Calculated properties

compound, case, functional, remark, net Mo loading per cycle at T = 400 °C [atoms/nm²], net Si loading per cycle at T = 400 °C [atoms/nm²]
"thermal ALD of MoSi2 by sequential Mo(PF3)6, then SiH4, then H2 exposures on Mo/Si-terminated tetragonal-phase MoSi2(110)", "doses: 10 Pa for 2 s then 100 Pa for 10 s then 100 Pa for 10 s, with 5 s purges", a mean-field microkinetic model on rev-vdW-DF2 (worse than guessing on published processes), "this model missed its lab check; no growth of MoSi2; that may be false, as this functional puts deposition too far uphill", 0.00, 0.00